[LDA] WMoSe4 (P-6m2) (remark: without LO-TO splitting): highest phonon wavenumber at q = 0 (without LO–TO splitting) = 356 cm^-1
[PBE0@PBE] PbSrPBr, two-dimensional structure: theoretical bandgap = 2.60 eV
[PBE] rhombohedral Sb, uniaxial ε_[0001] = +2.4%, ε⊥ = 0 (remark: doubtful: the k-mesh, or the interpolation on it, may be too coarse): density of states N(E) averaged over approximately EF ± 0.2 eV = 0.071 states/eV per atom
[PET-OMat-S+D3(BJ) (machine-learned potential)] MnMgSe2 (Cm, #8), (001) in-plane biaxial strain of +1%: strain-induced change in total energy = 0.900 meV per atom, average in-plane stress (tensile positive) = 0.561 GPa
[r2SCAN] InGaP2 (P3m1) (remark: doubtful: it includes the strain energy of another functional's geometry): ΔEf = -0.40 eV per atom
[PBE] LiYSi (P-62m, #189): ΔEf = -0.64 eV per atom
[r2SCAN] ScGaAl2N4 (P3m1), P3m1 order with 40% unlike pairs (remark: doubtful: it includes the strain energy of another functional's geometry): ΔE relative to the P3m1 ordered structure (20% unlike pairs) = 2.845 meV per atom
[PBE0@PBE] PbMgO2, two-dimensional structure, +3% equibiaxial in-plane strain: theoretical lowest direct band-gap energy E_dir = 5.065 eV